Computed values

We ran transition-state theory on ωB97M-V//r2SCAN+rVV10 on the reaction O-H* + MoO2Br2 → O-MoO2Br* + HBr at a full inhibitor layer of acetic acid (bound by AcOH + OH* → C2H3O2* + H2O; 3.4 per nm²), less one molecule per cell, on amorphous SiO2 with 4.1 OH/nm² (1.45 nm² cell, gas at 10 Pa) (remark: not checked against measurements; one patch of a glass that a learned potential made; the slab has a lower form; with estimated vibrations) and found that its log10 of the net rate per site in s⁻¹ at 250 °C, ignoring competing reactions is -1.7, its log10 of the net rate per site in s⁻¹ at 400 °C, ignoring competing reactions is -1.5 and its log10 of the net rate per site in s⁻¹ at 550 °C, ignoring competing reactions is -1.3.